Calculated properties

When Ca2AgAuP2 [C2/m, No. 12] is calculated with HSE06 (remark: doubtful), the computed energy band gap is 0.3 eV.
We ran HSE06 on ordered HgS0.4Se0.2Te0.4 [C2/m, No. 12] and found that its computed energy band gap is 0.0 eV.